First-principles data

Ga₂CrGeO₈ (#38) by r2SCAN → formation energy -1.81 eV/atom
In(OH)₃ (#9) by r2SCAN → calculated least direct gap 3.61 eV [expt.: In(OH)3 (Im-3): band gap 5.15 eV]
CaAuSb (#186) by r²SCAN+rVV10 → calculated band gap 0.00 eV
YIr₃B₂(201̄) surface (#12) by r2SCAN → surface energy 1.75 J/m2